Simulation summary

BEEF-vdW predicts that Mo2V2FeCoGa2 [P-4m2] has a net magnetic moment of 0.37 μB/atom.